First-principles data

Compound & Functional & Remark & ΔE (vs. P31c phase) [meV/atom] \\
\hline
γ-Si$_{3}$N$_{4}$ & PBE+D4 & doubtful: it includes the strain energy of another functional's geometry & 50.71 \\